We ran DD-PBE0 on HSE06 geometries on Zr incorporated on the Al sublattice adjacent to Zn incorporated on the Al sublattice in sapphire (alumina) (charge -1, spin 1/2, about C1 symmetry, nucleus: Al with 6 O at 1.81 to 2.00 Å, 3.29 Å from the atom with the most spin) and found that its ²⁷Al CQ is -4.24 MHz and its site spin magnetisation (Voronoi-cell integration) is 0.005 electrons. When an Al-site vacancy adjacent to S incorporated on the N sublattice in w-aluminum nitride (charge 0, spin 1, about Cs symmetry, nucleus: Al with 4 N at 1.88 to 1.89 Å, 1.88 Å from the atom with the most spin, mean of 2 alike) is calculated with PBEsol on HSE06 geometries, the ²⁷Al CQ is 2.78 MHz and the site spin magnetisation (Voronoi-cell integration) is 0.001 electrons.